Calculated properties

compound; system; method; remark; result
amorphous Ga-Zn oxide (Ga:Zn = 1:1); "Zn atom (bonded to 4 O and 1 H; to 4 O without the defect; 1.82 Å from the defect) at interstitial H (charge -1; as H on metal; nearest metals Zn at 1.7 Å, Zn at 1.8 Å, Ga at 3.0 Å, Ga at 3.1 Å and Ga at 3.1 Å)"; HSE06 on r2SCAN geometries; "such values missed their lab check; a learned potential made the glass; usually not the lowest form at this charge; the sign means little, as η is near 1"; ⁶⁷Zn quadrupole coupling constant (C_Q) 23.9 MHz
amorphous oxide of In and Zn in the atomic ratio 1:2; Zn atom (bonded to 4 O at 1.97 to 2.08 Å), quenched structure 4, no defects; HSE06 on r2SCAN geometries; "such values missed their lab check; a learned potential made the glass"; ⁶⁷Zn quadrupole coupling constant (C_Q) -18.7 MHz
amorphous In-Ga-Zn oxide (In:Ga:Zn = 1:1:2); "Zn atom (bonded to 3 O and 1 H; to 4 O without the defect; 1.71 Å from the defect) at an O vacancy holding one H (charge -1; as H on metal; the missing O was bonded to 1 In and 3 Zn; nearest metals Zn at 1.7 Å, In at 1.8 Å, Zn at 2.2 Å, Zn at 2.5 Å and Zn at 3.5 Å)"; LAK on r2SCAN geometries; "such values missed their lab check; a learned potential made the glass; it may ionize in a larger cell; metals trap two of the electrons, and in HSE06 such forms are almost never as stable as charge +1"; ⁶⁷Zn quadrupole coupling constant (C_Q) 30.4 MHz
amorphous oxide of Ga and Zn in the atomic ratio 1:2; "Zn atom (neighbours O at 1.90, 1.99 and 2.00 Å; H at 1.68 Å; nearest metal Zn at 2.56 Å; 1.68 Å from the defect) at interstitial H (charge -1; as H on metal; nearest metals Zn at 1.7 Å, Zn at 1.7 Å, Zn at 2.6 Å, Ga at 2.7 Å and Zn at 2.7 Å)"; r2SCAN; "such values missed their lab check; a learned potential made the glass; usually not the lowest form at this charge; the sign means little, as η is near 1"; "⁶⁷Zn quadrupole coupling constant (C_Q) 18.9 MHz; asymmetry parameter η of the electric field gradient tensor 0.85"
amorphous oxide of In and Zn in the atomic ratio 2:1; "Zn atom (bonded to 4 O; 3.67 Å from the defect) at interstitial H (charge +1; as a hydroxyl; nearest metals Zn at 2.3 Å, In at 2.6 Å, In at 2.7 Å, In at 2.7 Å and In at 2.8 Å)"; r2SCAN; "such values missed their lab check; a learned potential made the glass; the structure isn't a minimum in HSE06"; "⁶⁷Zn quadrupole coupling constant (C_Q) -23.9 MHz; asymmetry parameter η of the electric field gradient tensor 0.62"
amorphous InGaZnO₄ quenched at 3 K/ps; "Zn atom (bonded to 4 O; to 5 O without the defect; 2.51 Å from the defect) at interstitial H (charge -1; as a hydroxyl; nearest metals Zn at 2.5 Å, In at 2.5 Å, Zn at 2.5 Å, In at 2.6 Å and Zn at 2.6 Å)"; HSE06 on r2SCAN geometries; "such values missed their lab check; a learned potential made the glass; it may ionize in a larger cell; metals trap two of the electrons, and in HSE06 such forms are almost never as stable as charge +1; includes a lasting rearrangement of the glass"; ⁶⁷Zn quadrupole coupling constant (C_Q) -31.8 MHz
amorphous oxide of In and Zn in the atomic ratio 1:3; "Zn atom (bonded to 4 O; to 5 O without the defect; 2.53 Å from the defect) at an O vacancy (charge 0; the missing O was bonded to 2 In and 2 Zn; nearest metals In at 1.5 Å, In at 2.0 Å, Zn at 2.5 Å, Zn at 2.9 Å and Zn at 3.0 Å)"; LAK on r2SCAN geometries; "such values missed their lab check; a learned potential made the glass; includes a lasting rearrangement of the glass"; ⁶⁷Zn quadrupole coupling constant (C_Q) -16.2 MHz
amorphous oxide of In and Zn in the atomic ratio 1:5; "Zn atom (bonded to 4 O; 3.58 Å from the defect) at an O vacancy holding one H (charge -1; as H on metal; the missing O was bonded to 2 In and 1 Zn; nearest metals In at 1.7 Å, Zn at 1.8 Å, In at 2.6 Å, Zn at 2.8 Å and In at 3.0 Å)"; LAK on r2SCAN geometries; "such values missed their lab check; a learned potential made the glass; it may ionize in a larger cell; metals trap two of the electrons, and in HSE06 such forms are almost never as stable as charge +1"; ⁶⁷Zn quadrupole coupling constant (C_Q) 9.0 MHz